Simulation summary

## NF3 adsorbed at the bare (110) facet of InP, molecular adsorption, coverage 0.68 nm⁻²
r2SCAN+rVV10 results
remark: at best metastable, as a reacted form is lower in r2SCAN+rVV10
deformation energy of the surface: 0.00 eV
deformation energy of the adsorbate: 0.01 eV
interaction energy of the deformed adsorbate and surface: -0.28 eV
nonlocal dispersion term of the adsorption energy: -0.15 eV
zero-point energy change on adsorption: 0.02 eV
highest harmonic wavenumber of the adsorbate: 1054 cm-1

## GaMe3 adsorbed on hydroxylated MgO(111), with 13.1 bridging OH per nm², molecular adsorption, coverage 1.09 nm⁻²
r2SCAN+rVV10 results
deformation energy of the surface: 0.56 eV
deformation energy of the adsorbate: 0.55 eV
interaction energy of the deformed adsorbate and surface: -2.21 eV
nonlocal dispersion term of the adsorption energy: -0.36 eV

## ZnEt2 adsorbed on GaAs(100)-(2×2), ending in As dimers with one H each, molecular adsorption, coverage 0.78 nm⁻²
r2SCAN+rVV10 results
deformation energy of the surface: 0.01 eV
deformation energy of the adsorbate: 0.05 eV
interaction energy of the deformed adsorbate and surface: -0.79 eV
nonlocal dispersion term of the adsorption energy: -0.43 eV

## SiH3(NiPr2) adsorbed on aminated monoclinic HfO2(001), with 3.8 bridging NH2 and 3.8 bridging OH per nm², coverage 0.95 per nm², intact
r2SCAN+rVV10 results
remark: the surface is metastable, as it has a lower form
deformation energy of the surface: 0.03 eV
deformation energy of the adsorbate: 0.02 eV
interaction energy of the deformed adsorbate and surface: -0.77 eV
nonlocal dispersion term of the adsorption energy: -0.48 eV

## SiMe3(NHSiMe3) adsorbed on Si(100)-(2×1), with one F on each dimer atom, molecular adsorption, coverage 0.85 nm⁻²
r2SCAN+rVV10 results
deformation energy of the surface: 0.02 eV
deformation energy of the adsorbate: 0.01 eV
interaction energy of the deformed adsorbate and surface: -0.50 eV
nonlocal dispersion term of the adsorption energy: -0.39 eV

## NiCp2 adsorbed on bare Rh(111), molecular adsorption, coverage 1.01 nm⁻²
r2SCAN+rVV10 results
remark: partly dissociated, with a bond stretched by over 18%
deformation energy of the surface: 0.76 eV

## CF4 on the (101) surface of α-cristobalite SiO2 carrying 4.9 F atoms per nm², molecular adsorption, coverage 0.61 nm⁻²
r2SCAN+rVV10 results
deformation energy of the surface: 0.00 eV
deformation energy of the adsorbate: 0.00 eV
interaction energy of the deformed adsorbate and surface: -0.24 eV
nonlocal dispersion term of the adsorption energy: -0.15 eV
zero-point energy change on adsorption: 0.01 eV
highest harmonic wavenumber of the adsorbate: 1253 cm-1

## O3 adsorbate on the clean (10-10) surface of ruthenium, molecular adsorption, coverage 1.09 nm⁻²
r2SCAN+rVV10 results
remark: at best metastable, as a reacted form is lower in r2SCAN+rVV10
deformation energy of the surface: 0.20 eV
deformation energy of the adsorbate: 0.90 eV
interaction energy of the deformed adsorbate and surface: -5.30 eV
nonlocal dispersion term of the adsorption energy: -0.21 eV
zero-point energy change on adsorption: 0.00 eV
highest harmonic wavenumber of the adsorbate: 824 cm-1

## hexafluorobutadiene adsorbed on fluorinated anatase TiO2(101), with 5.2 terminal F and 5.2 bridging F per nm², molecular adsorption, coverage 0.86 nm⁻²
r2SCAN+rVV10 results
remark: the gap nearly closes, so it's sensitive to the cell and method
deformation energy of the surface: 0.01 eV
deformation energy of the adsorbate: 0.01 eV
interaction energy of the deformed adsorbate and surface: -0.47 eV
nonlocal dispersion term of the adsorption energy: -0.31 eV